Computed values

[r²SCAN+rVV10] Ni adatom on a free-standing 1H-WSe2 monolayer containing a single top-layer Se vacancy, adsorbed from above (remark: this method missed its lab check): z coordinate relative to the sheet's mid-plane = 1.64 Å
[r²SCAN+rVV10] Pt adatom on a free-standing 1H-MoTe2 monolayer containing a single top-layer Te vacancy, initial adsorption site, atom arriving from below (remark: this method missed its lab check): z coordinate relative to the sheet's mid-plane = -2.86 Å
[r²SCAN+rVV10] one Cu atom on a substrate-free GaSe single layer with an isolated Se vacancy in the uppermost Se plane, initial adsorption site, atom arriving from below (remark: this method missed its lab check): z coordinate relative to the sheet's mid-plane = -2.18 Å
[r²SCAN+rVV10] one Na atom on free-standing monolayer 1H-WSe2 with one Se vacancy in the upper face, at the transition state for passing through: z coordinate relative to the sheet's mid-plane = -1.04 Å, net atomic charge of Na from Bader analysis = 0.76 e, Na magnetic moment (Hirshfeld) = 0.01 μB, total spin magnetic moment = 1 μB, closest Na–Se distance = 2.41 Å, closest Na–W distance = 2.61 Å
[r²SCAN+rVV10] Co adatom on free-standing 1L 1H-MoTe2 with one top-face Te atom exchanged for O, initial adsorption site, atom arriving from below (remark: this method missed its lab check): z coordinate relative to the sheet's mid-plane = -2.74 Å
[r²SCAN+rVV10] Zn/1T-SnS2 monolayer with one upper-face S monovacancy (one Zn atom, no substrate), adsorbed from above (remark: this method missed its lab check): z coordinate relative to the sheet's mid-plane = 1.61 Å
[r²SCAN+rVV10] one Bi atom on free-standing monolayer h-BN with a Stone-Wales defect, where it lands from above (remark: this method missed its lab check; the atom heals the defect): z coordinate relative to the sheet's mid-plane = 3.53 Å
[r²SCAN+rVV10] one Co atom on free-standing monolayer GaS with one S vacancy in the upper face, where it lands from above (remark: this method missed its lab check): z coordinate relative to the sheet's mid-plane = 2.38 Å
[r²SCAN+rVV10] Al adatom on a free-standing 1H-WSe2 monolayer containing a single top-layer Se vacancy, at the highest point of the minimum-energy path through the sheet: z coordinate relative to the sheet's mid-plane = -0.10 Å, net atomic charge of Al from Bader analysis = 2.12 e, Al magnetic moment (Hirshfeld) = 0.05 μB, total spin magnetic moment = 1 μB, closest Al–Se distance = 2.34 Å, closest Al–W distance = 2.45 Å
[r²SCAN+rVV10] Fe/1T-TiS2 monolayer with one upper-face S monovacancy (one Fe atom, no substrate), initial adsorption site, atom arriving from below (remark: this method missed its lab check): z coordinate relative to the sheet's mid-plane = -1.59 Å
[r²SCAN+rVV10] one Li atom on free-standing monolayer 1H-MoTe2 with one Te vacancy in the upper face, at the transition state for passing through: z coordinate relative to the sheet's mid-plane = -0.89 Å, net atomic charge of Li from Bader analysis = 0.80 e, Li magnetic moment (Hirshfeld) = 0.03 μB, total spin magnetic moment = 1 μB, closest Li–Te distance = 2.39 Å, closest Li–Mo distance = 2.44 Å
[r²SCAN+rVV10] one Li atom on free-standing monolayer InSe with one Se vacancy in the upper face, where it lands from above (remark: this method missed its lab check): z coordinate relative to the sheet's mid-plane = 3.77 Å